Computed values

Within r²SCAN+rVV10, InRbS2 (#15) is found to have a shear modulus of 12 GPa and a Young's modulus of 31 GPa.

Within DFT (r2SCAN), Os2Pa (#194) is found to have an electron velocity at the Fermi level of 3.30 10⁵ m/s.